DFT results

| Crystal | Space group | Functional | Average volume per atom [Å³ per atom] |
|---|---|---|---|
| AlBiO3 | C2/c, No. 15 | r2SCAN | 11.0 |